Computed values

Crystal, Space group, System, Method, Remark, Result, experiment
spinel titanium disulphide, -, -, WC, -, calculated band gap 0.00 eV, "TiS2 (P-3m1): band gap 0.2 eV (approximate, degenerate semiconductor)"
Y2Ag2ZrTiS8, C2/m, -, PET-OMat-S (machine-learned potential), -, B0 62 GPa, -
Li8Pb3 (110), C2/m, 12.1 Å thin film, r²SCAN+rVV10+SOC, -, electronic density of states near the Fermi level (within about 0.2 eV) 0.253 states/eV per atom, -
RuNi4Al5 (101), P4/mmm, 11.4 Å thin film, OFR2, -, electronic density of states near the Fermi level (within about 0.2 eV) 0.568 states/eV per atom, -
C15 PuRu2, -, -, BEEF-vdW, doubtful, electronic density of states near the Fermi level (within about 0.4 eV) 2.186 states/eV per atom; spin polarization near EF 61.11 %; maximum local spin moment 4.978 Bohr magnetons, -
TiCu3Ag5, Imm2, -, EAM (force field), -, cell volume per atom 15.8 Å³/atom, -
Ni4Au2Cu2Ag, Cm, -, MACE-MPA-0 (machine-learned potential), -, ΔHf 0.11 eV per atom, -
WMoIr3Co3, P-6m2, "neutral vacant Ir site (VIr), 24-atom simulation cell", OFR2, doubtful, total spin moment per cell 5.108 Bohr magnetons, -
WMo4S8Se2, Cm, "Fe substituting for Mo (site 3 of 4), 1 in 12", r²SCAN+rVV10, -, total spin moment per cell 2 Bohr magnetons; maximum local spin moment 2.006 Bohr magnetons, -
RbNaTeBr6, P312, "neutral O interstitial (O_i), 27-atom supercell, referenced to the pure elements", LAK, doubtful: it includes the strain energy of another functional's geometry, defect formation energy 0.02 eV, -
TiPd2In, P63/mmc, -, PBEsol, -, electronic density of states near the Fermi level (within about 0.2 eV) 0.395 states/eV per atom, -
fluorite plutonia, -, "Cl at the O position (ClO), 1 in every 16 substituted", r2SCAN, doubtful, electronic density of states near the Fermi level (within about 0.4 eV) 0.643 states/eV per atom; spin polarization near EF 100 %, -